Calculations on the etch step (*O)SiF3 + CHF3(g) → *OCHF2 + SiF4(g) (CHF3 breaking the last Si-O back bond; once the site has reacted with 2 HF) on amorphous SiO2 slab terminated with OH at an areal density of 4.1 nm⁻² (Si site with initial Si-F bond lengths of 1.56, 1.57 and 1.57 Å and Si-O of 1.60 Å, cleavage of the 1.60 Å bond, 1.45 nm² surface cell) with r2SCAN+rVV10 (remark: one patch of a glass that a learned potential made; one site of one small amorphous model; the surface is metastable, as it has a lower form) yield a final-state length of the newly formed O–C bond of 1.37 Å.